Computed values

With hybrid DFT (HSE06), we obtain for V_Mg× in intermetallic MgSc2Ru4Al [P4/mmm, no. 123] (32-atom cell, from the pure elements) (remark: doubtful: it includes the strain energy of another functional's geometry) a formation energy E_f of 3.81 eV. Calculations on intermetallic ScPt2Zn (110) [P4/mmm, no. 123] (7.0 Å film) with vdW-DF yield a work function Φ of 4.15 eV.